Calculated properties

Compound  Space group  System  Theory  Result  experiment
PtPdAgGa  P4mm, No. 99  -  DFT (r2SCAN)  density 13.01 g cm⁻³; average nearest-neighbor distance ⟨d<sub>NN</sub>⟩ 2.663 angstrom; lattice parameter a 2.911 angstrom; unit-cell edge length c 7.216 angstrom; Ga-site bond length averaged over the 12 nearest neighbours 2.699 angstrom  -
Mg2SeTe  I-42d  -  DFT (r2SCAN)  density 3.554 g cm⁻³; average nearest-neighbor distance ⟨d<sub>NN</sub>⟩ 2.640 angstrom; lattice parameter a 6.210 angstrom; unit-cell edge length c 12.37 angstrom; mean Mg–neighbor distance (4 nearest neighbors) 2.689 angstrom  -
TiSi  Cmcm, No. 63  -  DFT (r2SCAN)  density 4.274 g cm⁻³; average nearest-neighbor distance ⟨d<sub>NN</sub>⟩ 2.464 angstrom; mean Ti–neighbor distance (7 nearest neighbors) 2.624 angstrom  TiSi (Pnma): density = 4.32 g/cm³ (X-ray)
CdHg<sub>2</sub>S<sub>3</sub>  I-4m2, No. 119  -  DFT (PBEsol)  density 6.675 g cm⁻³; average nearest-neighbor distance ⟨d<sub>NN</sub>⟩ 2.538 angstrom; lattice parameter a 4.156 angstrom; unit-cell edge length c 17.57 angstrom; Hg-site bond length averaged over the 4 nearest neighbours 2.549 angstrom  -
TaW<sub>3</sub>C<sub>2</sub>N<sub>2</sub>  P3m1, No. 156  -  DFT (PBEsol)  density 15.76 g cm⁻³; average nearest-neighbor distance ⟨d<sub>NN</sub>⟩ 2.182 angstrom; lattice parameter a 2.880 angstrom; unit-cell edge length c 11.51 angstrom; W-site bond length averaged over the 6 nearest neighbours 2.188 angstrom  -
Cs2LiTlCl6  Fm-3m  +1% biaxial strain in the (001) plane  DFT (r2SCAN)  density 3.983 g cm⁻³; average nearest-neighbor distance ⟨d<sub>NN</sub>⟩ 2.812 angstrom; minimum first-shell distance around Li 2.561 angstrom; maximum first-shell bond length around lithium 2.662 angstrom; relative change in the (001) interplanar spacing -0.920 %  -
Li<sub>3</sub>Nb<sub>3</sub>FeOs<sub>2</sub>Sn<sub>3</sub>  Imm2, No. 44  -  hybrid DFT (HSE06)  density 9.995 g cm⁻³; average nearest-neighbor distance ⟨d<sub>NN</sub>⟩ 2.660 angstrom; lattice parameter a 4.404 angstrom; length of lattice vector b 13.20 angstrom; unit-cell edge length c 6.242 angstrom; mean Fe–neighbor distance (8 nearest neighbors) 2.648 angstrom  -
Ca<sub>2</sub>AuSb  Fm-3m, No. 225  -  DFT (r2SCAN)  density 6.279 g cm⁻³; average nearest-neighbor distance ⟨d<sub>NN</sub>⟩ 3.248 angstrom; lattice parameter a 7.500 angstrom; Sb-site bond length averaged over the 8 nearest neighbours 3.248 angstrom  -
Ti<sub>2</sub>PdCu  P4/mmm, No. 123  -  DFT (r2SCAN)  density 7.386 g cm⁻³; average nearest-neighbor distance ⟨d<sub>NN</sub>⟩ 2.669 angstrom; lattice parameter a 3.149 angstrom; unit-cell edge length c 6.023 angstrom; Ti-site bond length averaged over the 8 nearest neighbours 2.689 angstrom  -
In<sub>2</sub>Al<sub>2</sub>P<sub>3</sub>As  Cmm2, No. 35  -  hybrid DFT (HSE06)  density 3.981 g cm⁻³; average nearest-neighbor distance ⟨d<sub>NN</sub>⟩ 2.440 angstrom; lattice parameter a 8.086 angstrom; length of lattice vector b 8.114 angstrom; unit-cell edge length c 5.740 angstrom; mean Al–neighbor distance (4 nearest neighbors) 2.412 angstrom  -
NiB<sub>2</sub>  P6<sub>3</sub>/mmc, No. 194  -  DFT (r2SCAN)  density 5.584 g cm⁻³; average nearest-neighbor distance ⟨d<sub>NN</sub>⟩ 1.880 angstrom; lattice parameter a 2.910 angstrom; unit-cell edge length c 6.512 angstrom; Ni-site bond length averaged over the 8 nearest neighbours 2.076 angstrom  -
SrYO4  Cm  -  DFT (PBEsol)  density 4.622 g cm⁻³; average nearest-neighbor distance ⟨d<sub>NN</sub>⟩ 1.931 angstrom; lattice parameter a 6.748 angstrom; length of lattice vector b 3.839 angstrom; unit-cell edge length c 6.713 angstrom; angle β between the conventional lattice vectors a and c 96.35 deg  -